- YAB (YAl₃B₄O₁₂), pressure: 16 GPa: r2SCAN effective mass of electrons 2.12 m0
- Bi2S2Te (R3m): HSE06+D3(BJ) theoretical minimum direct energy gap 0.949 eV
- Sc2C (P-3m1), at 16 GPa: PBEsol DOS within ~0.2 eV of EF 0.835 states/eV per atom, Fermi-surface average of vF 2.032 10⁵ m/s
- nickel chromium fluoride NiCrF₅ (C2/c, no. 15): HSEsol theoretical band gap 4.61 eV